Computed values

| crystal | space group | functional | result |
|---|---|---|---|
| PdGeSeS2 | C2/m, no. 12 | r²SCAN+rVV10 | 46 component of the elastic stiffness tensor in Voigt notation 1.8 GPa |
| BaRh3As2 | C2/m, no. 12 | DFT (r2SCAN) | 44 component of the elastic stiffness tensor in Voigt notation 41.5 GPa; 55 component of the elastic stiffness tensor in Voigt notation 36.2 GPa; 66 component of the elastic stiffness tensor in Voigt notation 66.9 GPa; 15 component of the elastic stiffness tensor in Voigt notation -7.8 GPa; 25 component of the elastic stiffness tensor in Voigt notation 11.7 GPa; 35 component of the elastic stiffness tensor in Voigt notation 14.4 GPa |
| YAl2Si2 | P-3m1, no. 164 | DFT (r2SCAN) | 11 component of the elastic stiffness tensor in Voigt notation 139 GPa; 12 component of the elastic stiffness tensor in Voigt notation 52.1 GPa; 13 component of the elastic stiffness tensor in Voigt notation 56.4 GPa; 33 component of the elastic stiffness tensor in Voigt notation 140 GPa; 44 component of the elastic stiffness tensor in Voigt notation 58.2 GPa; 14 component of the elastic stiffness tensor in Voigt notation 16.2 GPa |
| TbRuSi | Pnma | DFT (r2SCAN) | 11 component of the elastic stiffness tensor in Voigt notation 231 GPa; 12 component of the elastic stiffness tensor in Voigt notation 94.8 GPa; 13 component of the elastic stiffness tensor in Voigt notation 99.0 GPa; 22 component of the elastic stiffness tensor in Voigt notation 209 GPa; 23 component of the elastic stiffness tensor in Voigt notation 126 GPa; 33 component of the elastic stiffness tensor in Voigt notation 171 GPa |